Computed values

formula	symmetry	observed	method	result
CdHgZnS₃	No. 8	-	PBE	calculated smallest direct gap 0.635 eV
hexagonal close-packed niobium	-	Nb (cubic, Im-3m): density 8.55 g/cm³	PBEsol	density 8.573 g/cm³; mean distance to the nearest neighbour 2.833 Å; lattice constant a 2.833 Å; lattice constant c 5.177 Å; mean distance from the Nb site to its 12 nearest neighbours 2.948 Å